DFT results

According to r²SCAN, the (130) surface of Ti3CoN (space group Cmcm) has a γ_surf of 2.16 J m⁻².
At the r²SCAN level, the (011) surface of Mn4Fe3Al2 (space group P-1) shows a γ_surf of 1.80 J m⁻².
According to r2SCAN+rVV10, the (42-1) surface of CdSiAsP (space group Cc) has a γ_surf of 0.88 J m⁻².
According to r²SCAN, the V3Si2O8(111) surface (space group #64) has a γ_surf of 1.65 J m⁻².
At the r²SCAN level, the Lu16O16TeSe7(12-1) surface (space group #12) shows a γ_surf of 0.70 J m⁻².
According to r²SCAN, the Nb4ZnGaC2(10-10) surface (space group #187) has a γ_surf of 2.04 J m⁻².
According to r²SCAN, the CaAgGe(30-31) surface (space group #189) has a γ_surf of 0.88 J m⁻².
At the r²SCAN level, the (01-12) surface of CuAu31S16 (space group R-3m) shows a γ_surf of 0.46 J m⁻².